DFT results

crystal, symmetry, case, functional, remark, result, expt.
alpha-NiS, -, biaxially strained by +2% in the (0001) plane, DFT-PBEsol, -, lowest optical phonon at the zone centre (negative if imaginary) 59.27 cm⁻¹, -
tetragonal Pb8SnSiGe2, I4/mmm, -, optB88-vdW, doubtful: it includes the strain energy of another functional's geometry, energy of formation 0.21 eV per atom, -
hexagonal WMoSe4 (tungsten molybdenum selenide), P-6m2, biaxially strained by +1.2% in the (0001) plane, rev-vdW-DF2, doubtful, mean electron mass 0.81 electron masses, -
NaSrP, P-62m, +1% biaxial strain in the (0001) plane, DFT-PBEsol, -, "energy relative to the unstrained cell 1.311 meV/atom; mean in-plane stress, positive in tension 0.829 GPa", -
tetragonal TiO2 (titanium oxide), P42/nmc, at the lattice parameters of HfO2, DFT-PBE, -, theoretical smallest direct gap 2.131 eV, "unstrained TiO2 (anatase, I41/amd): smallest direct gap = 3.5 eV"
trigonal GaAl5P6 (gallium aluminum phosphide), P3m1, -, PET-OMAD-S (machine-learned potential), -, volume 20.4 Å³ per atom, -
trigonal Hf3SiNb2N6, P-3m1, +1.5% uniaxial deformation along [11-20], PET-OMat-S (machine-learned potential), -, volume 11.0 Å³ per atom, -
tetragonal TiVO4 (titanium vanadium oxide), I-4m2, +0.5% uniaxial deformation along [001], DFT-PBE, -, net moment 0.17 μB per atom, -
Rb3CrH6, I4/mmm, -, LDA+U, -, net moment 0.30 μB per atom, -
tetragonal Mn-Fe-Ni compound Mn2FeNi, P4mm, +3% uniaxial deformation along [100], DFT-PBEsol, doubtful, net moment 0.58 μB per atom, -
CuAu-ordered Ga2PAs, P-4m2, -, PET-OMAD-S+D3(BJ) (machine-learned potential), -, bulk modulus 75 GPa, -
trigonal TaSnSi (tantalum tin silicide), P3212, -, PET-OMat-S (machine-learned potential), -, bulk modulus 139 GPa, -
MgBe2P2, P-3m1, -0.8% uniaxial strain along [11-20], HSE06@PBE, -, theoretical band gap 1.20 eV, -
Zn2AsBr, P3m1, -, DFT-PBEsol, -, lowest optical phonon at the zone centre (negative if imaginary) 34.60 cm⁻¹, -
orthorhombic TiPdGe2 (titanium palladium germanide), Pmn21, -, DFT-PBEsol, -, lattice constant a 4.039 Å; lattice constant b 5.909 Å; lattice constant c 5.242 Å; density 7.951 g/cm³; mean distance to the nearest neighbour 2.569 Å; shortest distance from Ti to its first shell of neighbours 2.611 Å, -
monoclinic Sn3GeO8, C2/m, biaxially strained by +3% in the (010) plane, PET-OMat-S (machine-learned potential), -, "energy relative to the unstrained cell 16.44 meV/atom; mean in-plane stress, positive in tension 6.875 GPa", -
CuGeSb2S5, P3m1, -, rev-vdW-DF2, -, density 4.815 g/cm³; mean distance to the nearest neighbour 2.614 Å; lattice constant a 3.795 Å; lattice constant c 14.93 Å; mean distance from the S site to its first shell of neighbours 2.677 Å, -
GdFe2Si2, I4/mmm, -, DFT-PBEsol, -, volume 14.7 Å³ per atom, -
Ti2NbN3, Immm, -, LAK, -, density of states within about 0.2 eV of the Fermi level 0.401 states/eV per atom, -
hexagonal CoSb6Te2, P-62m, -, MACE-MPA-0 (machine-learned potential), -, volume 27.2 Å³ per atom, -
Cu2HgSiSe4, I-4, -, PET-OMat-S (machine-learned potential), -, lowest optical phonon at the zone centre (negative if imaginary) 39.81 cm⁻¹, -
tetragonal YLuGa2O6 (yttrium lutetium gallium oxide), I-42m, -, HSE06@PBE, -, theoretical smallest direct gap 5.482 eV, -
orthorhombic Sn2CGe, Pmn21, -, PET-OMAD-S (machine-learned potential), -, bulk modulus 78 GPa, -
tetragonal Ca2ZrPbO6 (calcium zirconium lead oxide), P4/mmm, -, DFT-PBEsol, -, lowest optical phonon at the zone centre (negative if imaginary) -178.7 cm⁻¹, -